Task: estimate the PBEsol ΔSCF on r2SCAN+rVV10 geometries result for an N atom (bonded to H, C and N, and to Ru of the surface) of intact adsorbed 1,2,4-triazole on bare Ru(0001) (coverage 0.99 per nm²) (remark: not checked against measurements).
Answer: core-level N 1s binding-energy shift (relative to N bonded to H, C and N in gaseous triazole, after adding the adsorbate-free surface's work function) -1.81 eV

Task: estimate the DFT (LDA) result for tetragonal (P42/nmc) ZrO2 with Ti on 6.25% of the cation sites (clamped to the polar phase's (111) plane at -2% biaxial strain, in its own lowest orientation, one quasi-random Zr30Ti2O64 cell) (remark: not checked against measurements).
Answer: mean optical dielectric constant 5.63